Computed values

| Crystal | Symmetry | System | Theory | Remark | Result |
|---|---|---|---|---|---|
| ordered Cd0.25Mg0.75O | R3m, rhombohedral | - | HSE06 | doubtful: it includes the strain energy of another functional's geometry | energy of formation -2.22 eV per atom |
| AgBSe2 | Cc, monoclinic | at 8 GPa | HSE06 | doubtful | calculated smallest direct gap 0.517 eV |
| Na3Cl2Br | P-3m1 | - | WC | - | calculated smallest direct gap 4.216 eV |
| Cu3SrBaO5 | Amm2, orthorhombic | -3% biaxial strain in the (001) plane | r²SCAN | - | density of states within about 0.2 eV of the Fermi level 0.229 states/eV per atom; energy relative to the unstrained cell 10.01 meV/atom; mean in-plane stress, positive in tension -0.248 GPa |
| TaNb2C3 | Immm, orthorhombic | - | PET-MAD-S 1.6 (machine-learned potential) | - | volume 11.3 Å³ per atom |
| AlIn3NAs3 | Cm, monoclinic | - | PBEsol | without LO-TO splitting | top optical phonon 599 cm⁻¹ |
| Mg3Te2S | Cc | -0.75% biaxial strain in the (001) plane | r²SCAN | - | longest distance from Mg to its first shell of neighbours 2.800 Å; strain normal to the (001) plane 0.574 % |
| Zn4YCd | P6/mmm, hexagonal | - | HSE06 | without LO-TO splitting | top optical phonon 184 cm⁻¹ |
| Cd3Ca2Se4Te | Cm, monoclinic | +1.5% uniaxial strain along [100] | r²SCAN | without LO-TO splitting | top optical phonon 202 cm⁻¹ |
| Ti2NiAg | Fm-3m | on the lattice of Sc2NiAg | PBEsol+SOC | - | density of states within about 0.2 eV of the Fermi level 1.551 states/eV per atom; largest spin moment on one atom 0.595 μB; largest orbital moment on one atom, in size 0.017 μB |
| BaLa2Cu | P4mm | - | PBEsol | - | bulk modulus 26 GPa |
| Y2InS | R-3m | - | SOGGA | doubtful | mean Fermi velocity 4.651 10⁵ m/s |
| NiRhMg4 | P4/mmm, tetragonal | - | PBEsol | without LO-TO splitting | top optical phonon 320 cm⁻¹ |
| Al2Co | I4/mmm, tetragonal | - | optPBE-vdW | without LO-TO splitting | top optical phonon 449 cm⁻¹ |
| RhO2F6 | P-1, triclinic | at 8 GPa | r2SCAN+D3(BJ) | - | lowest optical phonon at the zone centre (negative if imaginary) 104.2 cm⁻¹ |
| In3AuBa2 | Cm, monoclinic | at 2 GPa | PET-OMat-S (machine-learned potential) | - | volume 30.3 Å³ per atom |
| RhPt2NiAl4 | Cmmm | - | PET-OMat-S (machine-learned potential) | - | volume 13.7 Å³ per atom |
| HfBiCuS4 | Imma, orthorhombic | - | PET-OMat-S (machine-learned potential) | - | volume 22.5 Å³ per atom |
| coloradoite (mercury(II) telluride) | - | +2.4% biaxial strain in the (001) plane, other dimensions held | PET-MAD-S 1.6+D3(BJ) (machine-learned potential) | - | energy relative to the unstrained cell 9.945 meV/atom; mean in-plane stress, positive in tension 1.817 GPa |
| Fr2AsOCl4F | I4mm, tetragonal | -1.6% uniaxial strain along [001] | HSEsol | - | calculated band gap 3.43 eV |
| CsSr2NaCl6 | R3, rhombohedral | on the lattice of NaSr2TlCl6 | DD-r2SCANH | - | calculated band gap 8.59 eV |
| InAl5As3Sb3 | P3m1 | - | PBEsol | - | lowest optical phonon at the zone centre (negative if imaginary) 31.98 cm⁻¹; mean lattice thermal conductivity at 300 K 19.45 W/(m K); lattice thermal conductivity across the c axis at 300 K 22.88 W/(m K); mean lattice thermal conductivity at 300 K with a single isotope of each element 19.64 W/(m K) |
| GaAgAu5 | P4/mmm, tetragonal | - | r²SCAN | - | volume 18.0 Å³ per atom |
| Fe2AlGa3 | C2 | - | r²SCAN | - | energy of formation 0.00 eV per atom |